non-crystalline In–Ga–Zn oxide with [In]:[Ga]:[Zn] = 2:1:1, O atom (neighbours In at 2.08 Å (which has 4 O), In at 2.20 Å (5 O), In at 2.22 Å (5 O), In at 2.23 Å (5 O); 2.3 Å from the defect) at an O vacancy (charge 0; the missing O was bonded to 3 In; nearest metals In at 1.7 Å, In at 1.9 Å, In at 2.3 Å, In at 3.1 Å and Ga at 3.3 Å), 1 eV line broadening, absolute energy scale set by the measured peak of ZnO by r2SCAN with half a core hole (remark: not checked against measurements; a learned potential made the glass) => peak cross-section of the O K-edge absorption (1st of 3 peaks) 1.05 Mb, peak cross-section of the O K-edge absorption (2nd of 3 peaks) 0.98 Mb, peak cross-section of the O K-edge absorption (3rd of 3 peaks) 0.44 Mb
a-HfO2/ML-WS2, S atom (bonded to 3 W at 2.36 to 2.38 Å; 3.2 Å from the defect's centre; 1.4 Å into the monolayer WS2 from the other interface) at an S vacancy (charge -1; spin moment 1 μB; 1.5 Å into the monolayer WS2 from the interface) in a stack by PBEsol ΔSCF on HSE06+D3(BJ) geometries (remark: atoms' shifts narrowly missed their lab check; one small model of the interface; the mean of any spin-split line) => core-level S 2p binding-energy shift (relative to the same atom without the defect) -0.52 eV
dissociation of adsorbed AlH3(N(CH3)3) into adsorbed AlH3 and adsorbed N(CH3)3 on Rh(111) with 9.9 F nm⁻² preadsorbed, periodic surface cell of 1.01 square nanometres by RPBE//rev-vdW-DF2 (remark: any barrier to entering the layer is left out) => energy of the transition state relative to the gas-phase reactant 0.23 eV
w-GaN:Dy with Dy at 4.17% of cation sites, fully relaxed, single Ga46Dy2N48 SQS by HSE06 on r2SCAN+rVV10 geometries (remark: this method missed its lab check; 4f levels left out) => calculated band gap (counting any defect levels) 3.26 eV
solid Mn(C11H21Si2)2 (C11H21Si2 has SMILES C[Si](C)(C)c1cc[c-]([Si](C)(C)C)c1), molecular crystal, space group P21/c, 4 formula units per primitive cell by rev-vdW-DF2 => mean Mn-C bond length 2.373 Å, shortest intermolecular H-H contact 2.11 Å, shortest intermolecular C-H contact 2.73 Å, shortest intermolecular C-C contact 3.62 Å
SnF4(001), reaction Sn* + 4 F* + 4 Zn(C2H5)2(g) → Sn vacancy + Sn(C2H5)4(g) + 4 ZnF(C2H5)(g) at a top Sn atom (originally bonded to 6 F), 1.65 nm² cell by rev-vdW-DF2//r2SCAN+rVV10 (remark: r2SCAN+rVV10 missed its lab check on which materials etch) => overall reaction energy per atom removed 1.35 eV
InAlP2 (P-4m2) with Se on 6.25% of the P sites (1.4×10²¹ cm⁻³), ordered alloy, periodic array of neutral dopants, at the undoped r2SCAN lattice, no spin-orbit coupling by TASK on r2SCAN geometries (remark: the same calculation in HSE06 missed its lab check; the sampled k-points may miss some valleys) => optical effective mass (undoped host with as many electrons in jellium) 0.455 m_e, unscreened plasma energy (undoped host with as many electrons in jellium) 2.03 eV
interstitial B at the coincidence interface of tetragonal WSi2(110) with N-terminated TiN(111), interfacial solute density of one atom per 0.71 nm², 4:9 surface cells in coincidence at 0.2°, TiN side strained by 1.2% and 0.4% by r²SCAN (remark: not checked against measurements; an idealized interface, with no sites tried inside the TiN; the fracture surfaces are metastable) => free-surface segregation energy from an interstitial site in bulk WSi2 (negative if bound) (solute on the TiN fracture surface) -4.24 eV